Simulation summary

compound; functional; net charge of the adsorbed species by Bader analysis [e]; work function change upon adsorption at one adsorbate per 0.93 nm² [eV]; top harmonic vibrational frequency of the adsorbed species [cm-1]
atomic Ru adsorbed on Ru(10-11); rev-vdW-DF2; -0.06; -0.38; 203